Computed values

Q: What does r2SCAN+rVV10 give for Y_1 on clean GaN(10-10) (remark: this method missed its lab check on barriers; the adatom is metastable, as it's lower once it enters or rearranges the surface)?
A: The lowest hopping diffusion barrier is 0.877 eV and the hopping diffusion barrier along the second easiest direction is 2.892 eV.

Task: estimate the r2SCAN + transition-state theory result for H interstitial in an amorphous In-Hf mixed oxide (In:Hf = 5:1 by moles of metal) (155-atom sample no. 3) (remark: a learned potential made the glass; the activation energy is too high, to judge by measurements on In-Ga-Zn oxides).
Answer: effective activation energy of defect diffusion, charge state +1, 100 to 400 °C 1.12 eV and log10 of the Arrhenius prefactor of the diffusivity in cm²/s for charge +1 between 100 and 400 °C -1.7

Task: estimate the r2SCAN on PBEsol geometries result for randomly distributed substitutional Cu on W sites in tungsten carbide WC [#187] (11.8 per 100 lattice sites, or 24% of the W sites).
Answer: rough proportion of the projected density of states (PDOS) at the Fermi energy due to tungsten 61 %, rough proportion of the projected density of states (PDOS) at the Fermi energy due to carbon 22 % and rough proportion of the projected density of states (PDOS) at the Fermi energy due to copper 16 %

Task: estimate the BEEF-vdW on rescaled rev-vdW-DF2 geometries result for F diffusion toward the bulk at the Ru(0001) surface (the most weakly bound atom of an adsorbed layer of 5.2 F atoms/nm² (3 per cell), with the others left on the surface, from its most stable site on the surface to that 2.15 to 4.3 Å deep) (remark: not checked against measurements; the saddle leads to a state with a displaced host atom; the saddle leads to a state with another adatom moved).
Answer: overall activation energy (no ZPE) 7.52 eV

Task: estimate the HSE06+rVV10 on r2SCAN+rVV10 geometries result for one In atom on suspended graphene with a C mono-vacancy under 6% tensile biaxial strain (remark: the same calculation in r2SCAN+rVV10 missed its lab check).
Answer: energy of the most strongly bound site measured from the adatom state on the pristine sheet -2.81 eV and energy relative to an adatom on the pristine sheet at the transition state for passing through -2.58 eV

Q: What does rev-vdW-DF2 give for the transition state for diffusion of B into the Si-terminated hexagonal MoSi2(10-11) surface (1.4 B atoms/nm², between its most stable site up to 2.15 Å deep and that 2.15 to 4.3 Å deep) (remark: the saddle leads to a state with a displaced host atom)?
A: The B height above the topmost atoms of the clean surface is -0.89 Å, the B–Si NN distance is 1.99 Å, the B–Mo NN distance is 2.20 Å and the B Bader charge is -1.09 e.

Task: estimate the ωB97M-V//ωB97X-D3(BJ) result for the reactant complex of the gas-phase insertion NbH3Cp2 + SiF2 → NbH2(SiHF2)Cp2 (singlet) (remark: not checked against measurements).
Answer: H(298 K) − ΣH(free reactants, 298 K) -47.7 kJ/mol

Q: What does r2SCAN with a full core hole give for a random O atom in amorphous gallium zinc oxide with an atomic Ga:Zn ratio of 1:1 (defect-free) (remark: such values missed their lab check; a learned potential made the glass)?
A: The arithmetic mean of the oxygen K-edge onsets of the 5 sites whose bonding environment is 3 Ga (defined at 0.25 Mb, 1 eV spectral broadening, energy axis calibrated with the measured ZnO peak) is 532.77 eV, the mean O K-edge leading-edge position at 0.25 Mb for the 12 sites with 1 Ga and 2 Zn in the first coordination shell (1 eV broadening, calibrated to the experimental ZnO peak position) is 532.21 eV, the mean O K-edge leading-edge position at 0.25 Mb for the 12 sites with 1 Ga and 3 Zn in the first coordination shell (1 eV broadening, calibrated to the experimental ZnO peak position) is 532.45 eV, the O K-edge XAS centroid (528–548 eV, 1 eV broadening, calibrated to the measured ZnO peak, averaged over 64 sites) is 538.70 eV, the min E_centroid across 64 sites for O K-edge XAS (528–548 eV, 1 eV broadening, calibrated on the measured ZnO peak) is 538.20 eV and the max E_centroid across 64 sites for O K-edge XAS (528–548 eV, 1 eV broadening, calibrated on the measured ZnO peak) is 539.29 eV.